Simulation summary

compound, symmetry, case, functional, E_vac − E_F [eV]
PrPd2Ga3, P6/mmm, (11-21) facet, DFT-r2SCAN, 4.0
La2Pd2Al, Immm, (110) facet, DFT-r2SCAN, 2.5
Lu5SbTe5, C2/m, (101) surface, DFT-r2SCAN, 3.4
LuPtSn, P-62m, (30-32) facet, DFT-r2SCAN, 4.0
Pt4Si, P4/nmm, (111) facet, r²SCAN+rVV10, 5.3
HfWSi, Pnma, (001) facet, DFT-r2SCAN, 4.3
V3Cr2B6, Cmmm, "(131) surface, no spin", DFT-r2SCAN, 4.8
MoNiP, P-62m, "(20-21) surface, no spin", DFT-r2SCAN, 4.5
Zr2Ir3In2, R3m, (11-20) facet, DFT-r2SCAN, 4.2
La2Pt3Ge, Pmm2, (110) facet, DFT-r2SCAN, 3.3
rutile iridium(IV) oxide, -, (110) facet, DFT-r2SCAN, 6.0
HfCrB4, P6/mmm, (10-11) facet, DFT-r2SCAN, 4.3
YAl2Ge2, P-3m1, (10-11) facet, DFT-r2SCAN, 3.5
SrPtZn, Pnma, (201) facet, DFT (LDA), 3.3
Gd3InN, Pm-3m, (210) facet, DFT-r2SCAN, 3.1
Ba5Te3I3, C2/m, (001) surface, DFT-r2SCAN, 2.5